Compound, Space group, Method, Remark, Total magnetic moment per atom [μ_B/atom]
CaLa2Mg3Ag3As6, P31m, DFT-r2SCAN, -, 0.00
KAlTi2N4, R-3m, r2SCAN+rVV10, -, 0.00
Sc4ZrN4, R-3m, DFT-r2SCAN, -, 0.00
Pb12Ti11MoO35F, P4mm, DFT-r2SCAN, -, 0.00
ErPt, Cmcm, DFT-r2SCAN, 4f moments left out, 0.00
NdCuO3, R-3c, DFT-r2SCAN, 4f moments left out, 0.00
LaFeSi2, Cmcm, DFT-r2SCAN, -, 0.00
Zn2GeSiP4, I-4, DFT-r2SCAN, -, 0.00
MnSiTe3, Cc, DFT-r2SCAN, -, 0.00
TiPt2, Immm, DFT-r2SCAN, -, 0.00
SbB4As3O16, I-4, r2SCAN0, -, 0.00
BaAcCu4, C2/m, DFT-r2SCAN, -, 0.00
Mg3Sn2B4, P-3m1, r2SCAN+rVV10, -, 0.00
CaY5Al2, I4/mmm, DFT-r2SCAN, -, 0.25
Ca7Mn16BeAs16, Cm, DFT-r2SCAN, -, 0.00
NiPSe, Pbca, DFT-r2SCAN, the magnetic order is undecided, 0.00
HgZn3Te4, P-43m, DFT-r2SCAN, -, 0.00
Sc4Se3SCl4, P2/c, r2SCAN+D4, -, 0.00
CsLuHf2O6, P-31m, DFT-r2SCAN, -, 0.00
MgAl2SnN4, Pmn21, DFT-r2SCAN, -, 0.00
AgSbSe2, P4/mmm, r2SCAN+rVV10, -, 0.00
CsLuF4, Pmma, DFT-r2SCAN, -, 0.00
Pt3In2P2, R-3m, r2SCAN+rVV10, -, 0.00
Sc3ZrNbSnB8Bi, P3m1, DFT-r2SCAN, -, 0.00
CsTi8Sb9, P-6m2, r2SCAN+rVV10, -, 0.00
Pd5Sn, Cmmm, DFT-r2SCAN, -, 0.00
Mg2HfPd2, I4/mmm, DFT-r2SCAN, -, 0.00
Ba12Sr4Ca7Mo8O45(BO3), P1, DFT-HSE06, the magnetic order is undecided, 0.01
NaSr2(SO4)2(OH), P3121, DFT-r2SCAN, -, 0.00
Th3SbN3, C2/m, DFT-r2SCAN, -, 0.00
RbScSnO4, Pm, DFT-r2SCAN, -, 0.00
LiMgGaP2, Fdd2, DFT-r2SCAN, -, 0.00